Calculated properties

crystal  system  method  remark  result
product complex for the gas-phase ligand-exchange reaction MoO2F2 + AlCl3 → MoO2ClF + AlCl2F  spin-zero state  ωB97X-D3(BJ)  -  Mo-F internuclear distance for the bond broken in going from reactants to products 2.34 Å; bond order (Mayer) of the Mo–F bond broken on going from reactants to products 0.23; Al-Cl internuclear distance for the bond broken in going from reactants to products 3.90 Å; bond order (Mayer) of the Al–Cl bond broken on going from reactants to products 0.00; Mo-Cl bond distance (bond that forms during the reaction) 2.22 Å; Mo-Cl Mayer bond order (bond formed by the reaction) 1.17
the product complex of the gas-phase ligand exchange MoOF4 + SiH(CH3)3 → MoH(O)F3 + SiF(CH3)3  singlet  ωB97X-D3(BJ)  -  Mo-F internuclear distance for the bond broken in going from reactants to products 2.47 Å; bond order (Mayer) of the Mo–F bond broken on going from reactants to products 0.15; Si-H internuclear distance for the bond broken in going from reactants to products 3.72 Å; bond order (Mayer) of the Si–H bond broken on going from reactants to products 0.00; Mo-H bond distance (bond that forms during the reaction) 1.69 Å; Mo-H Mayer bond order (bond formed by the reaction) 0.92
transition state of the gas-phase reaction MoF6 + cyclo[NHSiH2NHSiH2] → Mo(cyclo[NSiH2NHSiH2])F5 + HF  singlet path; second reactant: a molecular model of a silazane ring of two Si; surface modeled: silicon nitride  ωB97X-D3(BJ)  -  r(Mo–F) for the bond being broken 2.32 Å; MBO of the breaking Mo–F bond 0.46; r(H–N) for the bond being broken 1.39 Å; MBO of the breaking H–N bond 0.25; forming Mo–N bond length 2.03 Å; forming-bond Mo-N Mayer BO 0.87
gas-phase reaction between MoF$_{5}$ and SiH$_{2}$ yielding the insertion product Mo(SiH$_{2}$F)F$_{4}$  -  ωB97X-D3(BJ)  -  product Mo-F distance for the bond that was broken 3.46 Å; Mayer bond order between the formerly bonded Mo and F atoms in the product 0.00; interatomic distance R(Mo-Si) of the newly created bond in the product 2.50 Å; MBO of the newly formed Mo–Si bond in the product 0.97; interatomic distance R(Si-F) of the newly created bond in the product 1.60 Å; MBO of the newly formed Si–F bond in the product 1.12
bimolecular gas-phase exchange MoO2F2 + AlCl3 → MoO2ClF + AlCl2F  -  ωB97X-D3(BJ)  -  length of the first reactant's molybdenum–fluorine bond undergoing reaction 1.84 Å; Mo–F Mayer bond order in the first reactant (reacting bond) 0.82; q(Mo) (Hirshfeld, reactant 1) 1.10 e; Al–Cl bond length (reacting bond, second reactant) 2.07 Å; Mayer bond order of the reacting Al-Cl bond in the second reactant 1.27; Hirshfeld atomic charge q(Al) in the second reactant 0.54 e
gas-phase ligand-exchange reaction MoF$_{6}$ + AlI$_{3}$ → MoF$_{5}$I + AlFI$_{2}$  -  ωB97X-D3(BJ)  -  length of the first reactant's molybdenum–fluorine bond undergoing reaction 1.82 Å; Mo–F Mayer bond order in the first reactant (reacting bond) 0.97; q(Mo) (Hirshfeld, reactant 1) 1.15 e; Al–I bond length (reacting bond, second reactant) 2.43 Å; Mayer bond order of the reacting Al-I bond in the second reactant 1.29; Hirshfeld atomic charge q(Al) in the second reactant 0.35 e
gas-phase ligand-exchange reaction MoO$_{2}$F$_{2}$ + AlH(CH$_{3}$)$_{2}$ → MoH(O)$_{2}$F + Al(CH$_{3}$)$_{2}$F  -  ωB97X-D3(BJ)  -  length of the first reactant's molybdenum–fluorine bond undergoing reaction 1.84 Å; Mo–F Mayer bond order in the first reactant (reacting bond) 0.82; q(Mo) (Hirshfeld, reactant 1) 1.10 e; Al–H bond length (reacting bond, second reactant) 1.59 Å; Mayer bond order of the reacting Al-H bond in the second reactant 0.94; Hirshfeld atomic charge q(Al) in the second reactant 0.55 e
gas-phase reaction between MoOF$_{4}$ and SiH$_{2}$ yielding the insertion product MoO(SiH$_{2}$F)F$_{3}$  -  ωB97X-D3(BJ)  -  length of the first reactant's molybdenum–fluorine bond undergoing reaction 1.84 Å; Mo–F Mayer bond order in the first reactant (reacting bond) 0.90; q(Mo) (Hirshfeld, reactant 1) 1.13 e
the transition state of the gas-phase protolysis MoO2F2 + CH3OH → MoO2(CH3O)F + HF  singlet path  ωB97X-D3(BJ)  -  r(Mo–F) for the bond being broken 2.23 Å; MBO of the breaking Mo–F bond 0.36; r(H–O) for the bond being broken 1.24 Å; MBO of the breaking H–O bond 0.40; forming Mo–O bond length 2.01 Å; forming-bond Mo-O Mayer BO 0.60
complex formed between MoF$_{6}$ and SiCl$_{3}$ prior to the gas-phase abstraction yielding MoF$_{5}$ and SiCl$_{3}$F  spin multiplicity 2  ωB97X-D3(BJ)  -  Mo-F internuclear distance for the bond broken in going from reactants to products 1.82 Å; bond order (Mayer) of the Mo–F bond broken on going from reactants to products 0.96; Si-F bond distance (bond that forms during the reaction) 3.45 Å; Si-F Mayer bond order (bond formed by the reaction) 0.00
gas-phase reaction between MoO$_{2}$F$_{2}$ and SiF$_{2}$ yielding the insertion product MoO$_{2}$(SiF$_{3}$)F  -  ωB97X-D3(BJ)  -  length of the first reactant's molybdenum–fluorine bond undergoing reaction 1.84 Å; Mo–F Mayer bond order in the first reactant (reacting bond) 0.82; q(Mo) (Hirshfeld, reactant 1) 1.10 e
transition state for MoOF$_{4}$ + Si(CH$_{3}$)(OSiH$_{3}$)$_{3}$ → MoO(CH$_{3}$)F$_{3}$ + SiF(OSiH$_{3}$)$_{3}$ in the gas phase  singlet path; second reactant: a molecular model of a methyl; surface modeled: a low-k organosilicate  ωB97X-V  another of the model's groups binds in the highest saddle, which may lie too low  r(Mo–F) for the bond being broken 2.14 Å; MBO of the breaking Mo–F bond 0.31; r(Si–C) for the bond being broken 2.16 Å; MBO of the breaking Si–C bond 0.48; forming Mo–C bond length 2.31 Å; forming-bond Mo-C Mayer BO 0.72
reactant complex for MoOF$_{4}$(g) + SiH$_{3}$NHSiH$_{3}$(g) → MoO(N(SiH$_{3}$)$_{2}$)F$_{3}$(g) + HF(g)  singlet; second reactant: a molecular model of an imide bridge; surface modeled: silicon nitride  ωB97X-D3(BJ)  -  Mo-F internuclear distance for the bond broken in going from reactants to products 1.85 Å; bond order (Mayer) of the Mo–F bond broken on going from reactants to products 0.90; H-N internuclear distance for the bond broken in going from reactants to products 1.02 Å; bond order (Mayer) of the H–N bond broken on going from reactants to products 0.89; Mo-N bond distance (bond that forms during the reaction) 2.45 Å; Mo-N Mayer bond order (bond formed by the reaction) 0.35
product-complex minimum on the gas-phase potential energy surface for MoOF$_{4}$ + Si(NH$_{2}$)$_{4}$ → MoO(NH$_{2}$)F$_{3}$ + SiF(NH$_{2}$)$_{3}$  singlet; second reactant: a molecular model of an amino group; surface modeled: silicon nitride  ωB97X-D3(BJ)  -  Mo-F internuclear distance for the bond broken in going from reactants to products 4.06 Å; bond order (Mayer) of the Mo–F bond broken on going from reactants to products 0.00; Si-N internuclear distance for the bond broken in going from reactants to products 3.48 Å; bond order (Mayer) of the Si–N bond broken on going from reactants to products 0.00; Mo-N bond distance (bond that forms during the reaction) 1.91 Å; Mo-N Mayer bond order (bond formed by the reaction) 1.30
transition state of the gas-phase ligand exchange MoF6 + Al(N(CH3)2)3 → Mo(N(CH3)2)F5 + Al(N(CH3)2)2F  step 1 of 2 on the singlet surface  ωB97X-D3(BJ)  -  Mo-F internuclear distance for the bond broken in going from reactants to products 1.87 Å; bond order (Mayer) of the Mo–F bond broken on going from reactants to products 0.73; Al-N internuclear distance for the bond broken in going from reactants to products 1.80 Å; bond order (Mayer) of the Al–N bond broken on going from reactants to products 0.99; Mo-N bond distance (bond that forms during the reaction) 3.42 Å; Mo-N Mayer bond order (bond formed by the reaction) 0.14